| Formula | Theory | Remark | E_b at the lowest-energy site, relative to the free atom (positive = bound) [eV] | E_TS (through-sheet penetration, free atom = 0) [eV] | Relative energy of the deepest site (zero: adatom on pristine sheet) [eV] | ΔE_TS for passing through the sheet (ref. adatom on pristine sheet) [eV] |
|---|---|---|---|---|---|---|
| Sn/h-BN free-standing monolayer with a pentagon-heptagon grain boundary, tilt angle 21.8°, homoelemental N-N bonds (one Sn atom) | RPBE on r²SCAN+rVV10 geometries | the same calculation in r2SCAN+rVV10 missed its lab check | 1.62 | 2.31 | -1.58 | 2.36 |